First-principles data

amorphous Si3N4 with 4.3 NH2 and 4.3 NH per nm², Hf atom (bonded to 4 Br, and to 2 N of the surface) of intact adsorbed HfBr4, coverage 0.86 per nm²
functional: r²SCAN+rVV10
remark: one small patch, and a learned potential made the glass; the surface is metastable, as it has a lower form; at best metastable, as a reacted form is lower
shortest Hf–Br bond length: 2.50 angstrom
d_max(Hf–Br): 2.62 angstrom
shortest Hf–N bond length to the surface: 2.32 angstrom
longest Hf–N(surf) bond length: 2.35 angstrom
height above the topmost non-hydrogen atom of the adsorbate-free surface: 0.8 angstrom